{"formula": "Th2NBiS", "sg": "I-4m2, #119", "xc": "HSE", "theoretical E_gap [eV]": 0.28}
{"formula": "GaAuBrI3", "sg": "P1, #1", "case": "sheet, 2 ML", "xc": "rev-vdW-DF2", "theoretical E_gap [eV]": 1.79}
{"formula": "AlGa2InSe6", "sg": "C2/c, #15", "xc": "mBEEF", "theoretical E_gap [eV]": 0.74}
{"formula": "PtCuSb(110) surface", "sg": "F-43m, #216", "case": "10.7 Å thick film", "xc": "HSEsol", "theoretical E_gap [eV]": 0.00}
{"formula": "W2La3N6(101) surface", "sg": "I4/mmm, #139", "case": "3.9 Å thick film", "xc": "r²SCAN", "theoretical E_gap [eV]": 0.00}
{"formula": "GaYN2(11-20) surface", "sg": "P3m1, #156", "case": "5.3 Å thick film", "xc": "vdW-DF", "theoretical E_gap [eV]": 1.14}
{"formula": "CrZrB(001) surface", "sg": "P4/nmm, #129", "case": "6.7 Å thick film", "xc": "HSE", "theoretical E_gap [eV]": 0.00}
{"formula": "ThAsS(100) surface", "sg": "P4/nmm, #129", "case": "6.0 Å thick film", "xc": "HSE", "theoretical E_gap [eV]": 0.00}
{"formula": "CuSr2", "sg": "I4/mmm, #139", "xc": "rev-vdW-DF2", "theoretical E_gap [eV]": 0.00}
{"formula": "GaIn3Se3S", "sg": "Pmc21, #26", "case": "sheet, 1 layer thick", "xc": "r2SCAN+D3(BJ)", "theoretical E_gap [eV]": 2.07}
{"formula": "Sn3GaSc2(001) surface", "sg": "I41/amd, #141", "case": "22.6 Å thick film", "xc": "HSE", "theoretical E_gap [eV]": 0.00}
{"formula": "MoBr2Cl2", "sg": "C2/m, #12", "xc": "rVV10", "theoretical E_gap [eV]": 0.00}
{"formula": "PbCaBa(001) surface", "sg": "Pnma, #62", "case": "9.6 Å thick film", "xc": "GGA-PBEsol", "remark": "doubtful: the gap is so narrow that the bands may be crossed or inverted", "theoretical E_gap [eV]": 0.09}
{"formula": "ZnPbTe2", "sg": "P3m1, #156", "case": "sheet, 2 ML", "xc": "rVV10", "theoretical E_gap [eV]": 0.63}
{"formula": "ordered Mg0.5Cd0.5Te(110) surface", "sg": "Pmc21, #26", "case": "11.9 Å thick film", "xc": "HSE12s", "theoretical E_gap [eV]": 2.68}
{"formula": "NiRh4(0001) surface", "sg": "R-3m, #166", "case": "10.7 Å thick film", "xc": "GGA-PBEsol", "theoretical E_gap [eV]": 0.00}
{"formula": "K2TeIBr3", "sg": "Fmm2, #42", "xc": "DD-r2SCANH", "theoretical E_gap [eV]": 3.55}
{"formula": "Al3NiPt", "sg": "P21/m, #11", "xc": "r²SCAN", "theoretical E_gap [eV]": 0.00}
{"formula": "ordered ZrTe1.25S0.75", "sg": "Cm, #8", "xc": "HSE06+D3(BJ)", "theoretical E_gap [eV]": 0.00}
{"formula": "CuAl2-type Ta2Ni", "sg": "I4/mcm", "case": "(100) surface, 6.2 Å film", "xc": "GGA-PBEsol", "theoretical E_gap [eV]": 0.00, "expt.": "bulk Ta2Ni (C16, I4/mcm): band gap = 0 eV (a metal, no gap)"}
{"formula": "InBiTe", "sg": "Pnma", "case": "(010) surface, 4.4 Å film", "xc": "r²SCAN", "theoretical E_gap [eV]": 0.00}
{"formula": "Y2Se3", "sg": "Fddd", "case": "(001) surface, 12.1 Å film", "xc": "HSE", "theoretical E_gap [eV]": 2.55}
{"formula": "BaPd2Al5", "sg": "Immm", "case": "(100) surface, 10.4 Å film", "xc": "HSEsol", "theoretical E_gap [eV]": 0.00}
{"formula": "In3RhCa3Ge2", "case": "(10-10) film, ~13 Å thick, indexed on the ordered crystal's axes, outermost Ca replaced by Y", "xc": "HSE", "theoretical E_gap [eV]": 0.00}